Calculated properties

SnS (space group I4/m), (100) surface, 5.5 Å film by HISS → calculated band gap Eg 1.93 eV [experiment: bulk SnS (phase not stated): band gap 1.1 eV (indirect, bulk)]
Ba4Au3Al (space group Pmm2) by r²SCAN → length of lattice vector a 4.703 Å, b lattice parameter 4.819 Å, cell parameter along the c axis 12.30 Å
TlFeSe2 (space group C2/m), (100) surface, 10.3 Å film by optB88-vdW (remark: not the ground state; doubtful: it includes the strain energy of another functional's geometry) → surface energy γ 0.36 J m-2
W3CrB4 (space group Imm2), (010) face, 7.7 Å thick layer by HSE06 → near-Fermi-level density of states (DOS, window half-width ≈ 0.2 eV) 0.265 states/eV per atom, spin polarisation near the Fermi level 1.44 %, largest local spin magnetic moment μ_spin 2.951 Bohr magnetons